DFT results

r2SCAN on r2SCAN+rVV10 geometries run on p(2×2) asymmetric-dimer reconstruction of clean Si(100), intact adsorbed hexafluoroacetylacetone (enol), θ = 0.85 nm⁻² finished: change in vacuum level on adsorption (after minus before) = 0.04 eV
r2SCAN on r2SCAN+rVV10 geometries run on a-SiO2 (4.1 Si-CH3/nm²), intact adsorbed SiPh(OMe)3, θ = 0.69 nm⁻² (remark: one small patch, and a learned potential made the glass) finished: change in vacuum level on adsorption (after minus before) = -0.03 eV
r2SCAN on r2SCAN+rVV10 geometries run on bare (-111) surface of monoclinic HfO2, adsorbed product of the step HfCl3* → HfCl2* + Cl* (earlier: HfCl4 dissociates at its bond to Cl), θ = 0.76 nm⁻² (remark: the product may have lower forms) finished: change in vacuum level on adsorption (after minus before) = 1.07 eV
r2SCAN on r2SCAN+rVV10 geometries run on Al2O3 (amorphous, 7.2 surface OH per nm²), intact adsorbed MgCp2, θ = 0.90 nm⁻² (remark: one small patch, and a learned potential made the glass; the surface is metastable, as it has a lower form; partly dissociated, with a bond stretched by over 18%; a bond of the surface opens) finished: change in vacuum level on adsorption (after minus before) = 0.85 eV
r2SCAN on r2SCAN+rVV10 geometries run on (0001) surface of β-Si3N4 with NH2 and NH coverages of 6.0 and 6.0 nm⁻², adsorbed product of the step N-H* + ZnEt2 → N-ZnEt* + C2H6, θ = 0.67 nm⁻² (remark: the product may have lower forms) finished: change in vacuum level on adsorption (after minus before) = 0.21 eV
r2SCAN on r2SCAN+rVV10 geometries run on bare a-InGaZnO4 surface, intact adsorbed CoCp(CO)2, θ = 0.86 nm⁻² (remark: one small patch, and a learned potential made the glass; a bond of the surface opens) finished: change in vacuum level on adsorption (after minus before) = -0.76 eV
r2SCAN on r2SCAN+rVV10 geometries run on bare GaN(10-10), intact adsorbed aniline, coverage 1.01 per nm² finished: change in vacuum level on adsorption (after minus before) = -1.17 eV